Computed values

At the DFT (PBE) level, a C54 titanium disilicide(001) slab (17.0 Å slab) shows an electronic DOS in a window of about ±0.2 eV centered on the Fermi energy of 0.484 states/eV per atom. At the SevenNet-0 (machine-learned potential) level, the point defect Cd$_\text{Al}$ in IrCu$_6$Al (space group R-3m) (site fraction 1/4) shows an energy of substitution of 0.85 eV. At the DFT (PBEsol) level, a CoPd(10-10) slab (space group R-3m) (6.1 Å slab) shows a work function φ of 4.96 eV. According to SevenNet-l3i5 (machine-learned potential), Co$_8$IrAg$_2$Cu (space group Pm) has a VRH shear modulus G of 50.15 GPa, an E$_{VRH}$ of 137.4 GPa and a highest Γ-point phonon frequency of the simulation cell of 310.9 1/cm.